Computed values

low-density amorphous InGaZnO$_{4}$ (5.53 g/cm³), O atom (bonded to 3 In and 1 Zn; 3.37 Å from the defect) at interstitial H (charge -1; as H on metal; nearest metals Zn at 1.7 Å, In at 1.9 Å, Zn at 3.0 Å, Ga at 3.3 Å and Ga at 3.5 Å) by r2SCAN (remark: not checked against measurements; a learned potential made the glass; usually not the lowest form at this charge; without the cell's charged background, about 0.2 eV higher per unit of positive charge; with the core hole its sign may differ) → initial-state ΔBE(O 1s) vs. the O mean in the defect-free film 0.01 eV, O 1s BE shift (initial state only, same atom, defective minus pristine) -0.23 eV